Calculated properties

In2GaAlO6 (R3)
functional: PBE+D2
conduction-band effective mass: 0.21 mₑ

tetragonal AlFe2Co4Ge (P4/nmm, #129)
functional: PBE
remark: doubtful: the average over energy may be far from the value at the Fermi level itself, and can even change the other way
DOS within ~0.4 eV of E_F: 0.511 states/eV per atom
spin polarization near E_F: -21.72 %

monoclinic PtTaS4 (P2/m, #10), pressure: 1 GPa
functional: LDA
atomic volume: 18.0 A^3/atom

tetragonal ordered Ba0.5Ca0.5TiO3 (P4mm, #99)
functional: HSE06
calculated band gap: 3.22 eV

hexagonal Ru3LaSi2 (P6/mmm, #191), initial space group P6/mmm
functional: LDA
remark: doubtful: it includes the strain energy of another functional's geometry
ΔH_f: -0.63 eV/atom

cubic calcium zirconium trioxide
functional: GW (G0W0@PBE)
calculated minimum vertical band gap: 5.329 eV

orthorhombic ordered Sn0.5Ge0.5Se (Cmc21, #36)
functional: LDA
calculated band gap: 0.19 eV

tetragonal Sn2Co3Mn3 (P-4m2, #115)
functional: PBEsol
atomic volume: 13.3 A^3/atom

monoclinic MnSe2O6 (P21/c, #14), [001] axis strained uniaxially by +1.5%
functional: LAK
magnetic moment: 0.33 Bohr magnetons per atom

wurtzite gallium monoarsenide (P63mc, #186), (10-10) plane strained biaxially by +2%, remaining dimensions unchanged
functional: GW (G0W0@PBE)
calculated band gap: 0.86 eV
observed: GaAs (phase not stated): band gap 1.42 eV (approximate, undoped)

orthorhombic SnPbOCl2 (Pmmn, #59)
functional: SevenNet-0 (machine-learned potential)
ΔH_f: -1.22 eV/atom

orthorhombic MnBiKO4 (Pna21, #33)
functional: PBE+U
unit-cell parameter a: 9.250 Å
cell length b: 9.393 Å
c: 6.023 Å

tetragonal Ni2Pt2Co2RuMn (P4/mmm, #123)
functional: MACE-MPA-0 (machine-learned potential)
B_0: 210 GPa

orthorhombic ordered W0.5Mo0.5O3 (Amm2, #38), under biaxial strain of +1% in the (001) plane
functional: PBE
calculated band gap: 1.39 eV

rhombohedral NiCoO2 (R-3m, #166), under biaxial strain of -2.4% in the (11-20) plane
functional: PBE
unit-cell parameter a: 2.887 Å
c: 14.78 Å
crystallographic density D_x: 6.791 g/cc
mean nearest-neighbor separation: 2.050 Å
minimum first-shell distance around Co: 2.047 Å
first-shell Co bond distance (max.): 2.135 Å

Pt2IrNiSi4 (Pm)
functional: MACE-MPA-0 (machine-learned potential)
G_H: 82.20 GPa
VRH Young's modulus: 215.6 GPa

CdZn4Te5 (I-4m2)
functional: bond-order (force field)
atomic volume: 28.6 A^3/atom

orthorhombic CoY2O4 (Cmce, #64)
functional: PBE+U
atomic volume: 12.6 A^3/atom

alpha-Ti (P63/mmc), +0.75% uniaxial strain along [0001]
functional: PBEsol
remark: without LO-TO splitting
maximum zone-center phonon frequency (no LO-TO splitting): 185 cm^-1

AsSbSTe2, 2D form, biaxial in-plane strain ε = +3.2%
functional: LDA
remark: doubtful
CBM depth below vacuum: 5.45 eV

orthorhombic InCd2AgS4 (Pmn21, #31)
functional: PBE
conduction-band effective mass: 0.11 mₑ

orthorhombic Mn2Hg2N (Cmmm, #65), at the lattice parameters of Mg2Mn2N
functional: PBE
magnetic moment: 0.00 Bohr magnetons per atom

orthorhombic Li2HOI (Pnma, #62)
functional: PBE+D3(BJ)
remark: doubtful: it includes the strain energy of another functional's geometry
ΔH_f: -1.57 eV/atom

Ga3Ge (C2/m)
functional: r2SCAN
remark: doubtful: it includes the strain energy of another functional's geometry
ΔH_f: 0.17 eV/atom

tetragonal bismuth oxytelluride (Bi2O2Te) (I4/mmm, #139), at the lattice parameters of Bi2O2Se
functional: MACE-MPA-0 (machine-learned potential)
B_0: 116 GPa

rhombohedral FePd (R-3m, #166)
functional: PBE
remark: not the ground state; doubtful: it includes the strain energy of another functional's geometry
ΔH_f: 0.09 eV/atom

Ga3TeS2, 2D form, uniaxial ΔL/L_0 = +1.5% along the in-plane direction orthogonal to a shortest lattice vector
functional: PBE
unit-cell parameter a: 3.806 Å
cell length b: 19.96 Å
mean nearest-neighbor separation: 2.435 Å
thickness between the outermost atoms: 5.337 Å
minimum first-shell distance around S: 2.380 Å
first-shell S bond distance (max.): 2.412 Å

Ag2CuSn (P21/m), +4.5% biaxial strain in the (100) plane
functional: revPBE+SOC
DOS at the Fermi level: 0.260 states/eV per atom

In2GaAl4Sb7 (Imm2)
functional: PBE
remark: doubtful: the gap is so narrow that the bands may be inverted
orientationally averaged effective hole mass (harmonic average): 0.220 mₑ

HfWN2 (P-6m2), P-6m2 order with 62% unlike pairs
functional: RPBE
remark: doubtful: it includes the strain energy of another functional's geometry
total energy with respect to the P-6m2 configuration with 25% unlike-atom pairs: -67.34 meV atom⁻¹

rhombohedral V2Ti2WC5 (R3m, #160), under biaxial strain of +2.4% in the (0001) plane
functional: GFN1-xTB (tight binding)
atomic volume: 9.3 A^3/atom

monoclinic GaCdS2Cl (P2/m, #10)
functional: optB88-vdW
atomic volume: 23.6 A^3/atom